Calculated properties

rVV10 run on ErSCl in Pmmn, nanosheet, 1-layer-thick film finished: electron affinity = 6.50 eV
HSEsol run on Rh2O3(II)-type gallium oxide, (010) surface plane, film thickness 5.0 Å finished: electron affinity = 4.77 eV [measured: Ga2O3 (C2/m): electron affinity 4 eV (approximate)]
HSE12s run on ZrSnS4, nanosheet finished: electron affinity = 5.12 eV
r2SCAN run on Rb2K2BeAs2, (11-20) slab, ≈8-Å-thick layer, indices in the ordered crystal's lattice basis finished: electron affinity = 2.16 eV
r2SCAN run on Cd5SSeTe3 in R3m, (11-20) surface, 8.9 Å film finished: electron affinity = 3.96 eV
PBEsol run on Y2V2O7 in C2/m, (110) surface, 16.0 Å film finished: electron affinity = 2.96 eV
r2SCAN run on K2MgSnTe4 in I-42m, (100) surface, 8.6 Å film finished: electron affinity = 4.01 eV
PBEsol run on SrLaCuTe3 in P2_1/m, (010) surface plane, film thickness 8.7 Å finished: electron affinity = 3.44 eV
HISS run on Al5P4As in Cm, (010) surface plane, film thickness 7.8 Å finished: electron affinity = 4.10 eV
BLYP run on Ga3Al2P4Sb in Imm2, (100) surface plane, film thickness 7.9 Å finished: electron affinity = 3.63 eV
PBEsol run on MgS2 in Pa-3, (001) surface plane, film thickness 12.1 Å finished: electron affinity = 3.22 eV
HSE06 run on BaAlSiF in P4/nmm, (100) surface plane, film thickness 12.6 Å finished: electron affinity = 3.09 eV
rVV10 run on WMo2S6 in Cm, nanosheet, 1-layer-thick film finished: electron affinity = 4.46 eV
HSE06 run on InGaAl3P5 in Imm2, (100) surface, 7.8 Å film finished: electron affinity = 4.04 eV
PBEsol run on MgCdS2 in R3m, (11-20) surface plane, film thickness 4.1 Å finished: electron affinity = 3.61 eV
HSE06@PBE run on Hf2ZrSe6 in C2/m, nanosheet, 1-layer-thick film finished: electron affinity = 4.61 eV